DFT results

Y4SrSe5 (R-3m), substitutional Lu impurity at the Y site (LuY) (site 2 of 2), 25% Lu doping by PBEsol => DOS within ~0.4 eV of EF 0.403 states/eV per atom
Sn2CaS5 (Pmmn), neutral Ca vacancy (VCa), simulation box of 32 atoms by r²SCAN+rVV10 => net spin magnetisation per cell 2 μ_B, maximum atom-resolved spin moment 0.303 μ_B
Mo3Ta4 (R3m), substitutional W impurity at the Mo site (WMo) (next to 1 Mo and 7 Ta), 1 out of 12 by v2-sregTM => DOS within ~0.4 eV of EF 0.844 states/eV per atom
BiCuPd6 (P4/mmm), substitutional Sb impurity at the Bi site (SbBi), 1 out of 4 by r2SCAN => DOS within ~0.4 eV of EF 0.833 states/eV per atom
CuZrSi(0 0 1) surface (Pnma), 14.4 Å thick film by r²SCAN+SOC => WF 3.38 eV
InNaK2Sb2 (Cmce) by HSE06 => theoretical largest eigenvalue gap in the neighborhood of the Fermi level 1.222 eV, theoretical HOMO-LUMO energy gap ΔEHL 1.222 eV
SnPb4Se2Te3(1 0 0) surface (Imm2), 8.9 Å thick film by HSE06 => avg. NN distance rNN 2.904 Å, height difference between the highest and lowest nuclei in the film 7.073 Å, minimum interatomic distance 2.729 Å
In2PtY6 (P-62m), neutral In vacancy (VIn), 27-atom host supercell, chemical potentials taken from the elemental phases by PBEsol => energy of formation 2.34 eV
ZrCo2Si2 (I4/mmm), substitutional Sr impurity at the Zr site (SrZr), 1 out of 5 by r2SCAN => DOS within ~0.4 eV of EF 0.496 states/eV per atom
VCu3Se2S2 (Cmm2) by PBEsol => energy of mixing ΔE_mix (reference states: Cu3VSe4 and Cu3VS4, both in space group P-43m) -3.172 meV/atom
Sb2SnTeSe4 (P1) by SevenNet-l3i5+D3(BJ) (machine-learned potential) => bulk elastic modulus 11 GPa
Zn3AuPdNi (I4/mmm) by LDA => DOS within ~0.4 eV of EF 0.333 states/eV per atom
Ga9TiSc2 (P4/mmm), neutral Ga vacancy (VGa) (site 1 of 4), 24-atom host supercell, chemical potentials taken from the elemental phases by HSE06 (remark: doubtful: it includes the strain energy of another functional's geometry) => energy of formation 0.35 eV
ZnMgO2 (Pmc2_1), substitutional N impurity at the O site (NO) (next to 3 Mg and 1 Zn), 1 out of 16 by PBEsol => substitutional energy 5.60 eV
In2Rh(1 1 1) surface (Fm-3m), 3.6 Å thick film by PET-OMAD-S (machine-learned potential) => surface energy 0.90 J m⁻²
Mo2O3(11-20) surface (R-3c), 9.3 Å thick film by PBEsol => WF 4.18 eV